Computed values

- α-cristobalite SiO2 cut along the (101) plane and hydroxylated to 4.9 Q³ Si–OH groups per nm², etch step (*O)3Si(NH2) + HF(g) + H2O(g) → (*O)2SiF(NH2) + *OH + H2O(g) (HF breaking the Si-O back bond, with H2O as the proton's relay), computational cell spanning 1.63 nm² in the surface plane: RPBE//r²SCAN+rVV10 (remark: r2SCAN+rVV10 missed its lab check on barriers; a proton is already shared or passed in the adsorbed state; other bonds change too) Ea (from the adsorbed state) 1.66 eV